DFT results

Mg3TiCo2Rh2 (P-4m2) by MVS -> density of states N(E) averaged over approximately EF ± 0.4 eV 0.851 states/eV per atom
CdZn₂O₃ (Pm, #6), point defect N_O (site 4 of 6), x_N = 8.33% by DFT (r2SCAN) -> net μ_spin per cell 1 μB, maximum local spin moment 0.589 μB
Al3B2As5 (Imm2) by DFT-PBEsol (remark: doubtful) -> electron band mass 0.30 m_e
BaAgSb(100) surface (I4₁md, #109), 9.4-Å-thick slab by r2SCAN+SOC (remark: doubtful: it includes the strain energy of another functional's geometry) -> surface energy γ 0.78 J/m^2
HfTaN (P4/nmm, #129) by MACE-MPA-0 (machine-learned potential) -> ΔHf -1.17 eV/atom
Ba4Ca8Al3Pb (Cm) by r2SCAN+rVV10 (remark: doubtful: it includes the strain energy of another functional's geometry) -> alloy formation enthalpy from the Cmcm parent compounds BaCa₂Al and BaCa₂Pb 1.295 meV per atom
LiCdPSe₄(100) surface (I4̄, #82), 15.4-Å-thick slab by HISS+SOC -> calculated electronic band gap 3.26 eV
Sn2SeS (Pm) by r2SCAN+rVV10 -> median of the optical transition energies 2.708 eV, alloy formation enthalpy from the Cmcm parent compounds SnSe and SnS 4.235 meV per atom
ε-indium(II) selenide, point defect Na_Se (site 2 of 2), 1 in every 16 substituted by r2SCAN+D3(BJ) -> substitution energy 1.66 eV
tetradymite-type Bi₂Te₂Se (R3̄m, #166) by DD-r2SCANH -> calculated largest eigenvalue gap in the neighborhood of the Fermi level 0.747 eV, calculated HOMO-LUMO gap 0.747 eV [expt.: band gap 0.3 eV (n-type)]
PdGaF₆ (P1̄, #2), neutral point defect Vac_F (site 2 of 3), 32-atom supercell by DFT (r2SCAN) -> density of states N(E) averaged over approximately EF ± 0.4 eV 0.375 states/eV per atom
Cu₂GaAlTe₄ (I4̄2m, #121), point defect Zn_Cu, 1 in every 8 substituted by DFT (r2SCAN) -> unit cell dimension a 6.110 angstrom, cell parameter along the c axis 11.96 angstrom, ⟨d⟩ from the doped site to its 4 NNs 2.651 angstrom, ΔV_atom/V_atom 1.847 %